Computed values

orthorhombic MoAlSr4O8 (No. 65) was studied in r2SCAN+U shifted to the HSE06 gap, where its refractive index along the a axis at 589 nm equals 2.22, its index of refraction for b-polarized light (589 nm) equals 2.11 and its refractive index along the c axis at 589 nm equals 2.19.
orthorhombic CuPbLi2F8 (No. 65) was studied in r2SCAN shifted to the HSE06 gap, where its refractive index along the a axis at 589 nm equals 1.59, its index of refraction for b-polarized light (589 nm) equals 1.50 and its refractive index along the c axis at 589 nm equals 1.58.
Within r2SCAN+rVV10 shifted to the HSE06 gap, RbTlPaBr6 (P-31c) is found to have an ordinary refractive index at 589 nm of 1.79 and a refractive index along the c axis at 589 nm of 1.76.
Within r2SCAN shifted to the HSE06 gap, orthorhombic Sn2Ga2Ca2O9 (No. 60) is found to have a refractive index along the a axis at 589 nm of 1.86, an index of refraction for b-polarized light (589 nm) of 1.89 and a refractive index along the c axis at 589 nm of 1.87.
monoclinic CrScKCl6 (No. 15) was studied in r2SCAN+U+rVV10 shifted to the HSE06 gap, where its refractive index at 589 nm at 34° to the c axis equals 1.69, its refractive index at 589 nm in a direction 37° from the a axis equals 1.74 and its index of refraction for b-polarized light (589 nm) equals 1.75.
Within r2SCAN+U shifted to the HSE06 gap, CeNi2F8 (C2/m) is found to have a n (λ = 589 nm, E nearly ⊥ ab) of 2.02, a refractive index at 589 nm in a direction 10° from the a axis of 2.10 and an index of refraction for b-polarized light (589 nm) of 2.16.
Within r2SCAN+U shifted to the HSE06 gap, CoP3O9 (Pccn) is found to have a refractive index along the a axis at 589 nm of 1.72, an index of refraction for b-polarized light (589 nm) of 1.81 and a refractive index along the c axis at 589 nm of 1.74.
Within r2SCAN+U shifted to the HSE06 gap, TlNi(CO3)2 (R-3) is found to have an ordinary refractive index at 589 nm of 2.24 and a refractive index along the c axis at 589 nm of 2.12.
PbTi4(PO4)6 (R-3) was studied in r2SCAN shifted to the HSE06 gap, where its ordinary refractive index at 589 nm equals 1.90 and its refractive index along the c axis at 589 nm equals 1.94.
rhombohedral K2PoO6H6 (No. 148) was studied in r2SCAN shifted to the HSE06 gap, where its ordinary refractive index at 589 nm equals 1.84 and its refractive index along the c axis at 589 nm equals 1.85.
trigonal PtTl2As2S6 (No. 147) was studied in r2SCAN+rVV10 shifted to the HSE06 gap, where its ordinary refractive index at 589 nm equals 3.86 and its refractive index along the c axis at 589 nm equals 4.38.
Within r2SCAN+rVV10 shifted to the HSE06 gap, monoclinic NpCaK2Te4 (No. 10) is found to have a refractive index at 589 nm in a direction 37° from the a axis of 2.49, a refractive index at 589 nm at 19° to the c axis of 2.66 and an index of refraction for b-polarized light (589 nm) of 2.92.
Within r2SCAN shifted to the HSE06 gap, monoclinic BeLuTlF6 (No. 11) is found to have a refractive index at 589 nm in a direction 35° from the a axis of 1.66, a refractive index at 589 nm at 11° to the c axis of 1.66 and an index of refraction for b-polarized light (589 nm) of 1.67.
Within r2SCAN+rVV10 shifted to the HSE06 gap, orthorhombic SnUTe4 (No. 36) is found to have a refractive index along the a axis at 589 nm of 3.71, an index of refraction for b-polarized light (589 nm) of 3.88 and a refractive index along the c axis at 589 nm of 5.52.
orthorhombic SnPbCd2K4 (No. 38) was studied in r2SCAN shifted to the HSE06 gap + spin-orbit coupling, where its refractive index along the a axis at 589 nm equals 4.30, its index of refraction for b-polarized light (589 nm) equals 2.38 and its refractive index along the c axis at 589 nm equals 4.14.
CaNi2O4 (P-1) was studied in r2SCAN+U shifted to the HSE06 gap, where its refractive index at 589 nm at 50° to the c axis equals 2.08, its refractive index at 589 nm at 43° to the c axis equals 2.46 and its refractive index at 589 nm in a direction 36° from the b axis equals 2.61.